DFT-r2SCAN predicts that LaMoN3 (Pmc21) has a longest distance from Mo to its first shell of neighbours of 2.007 Å.